{"compound": "ordered In0.5Ga0.25Al0.25Sb", "space_group": "Amm2", "method": "PBEsol+D3(BJ)", "remark": "doubtful: it includes the strain energy of another functional's geometry", "energy of mixing from In3AlSb4 and Ga3AlSb4 in the Amm2 structure [meV/atom]": 3.979}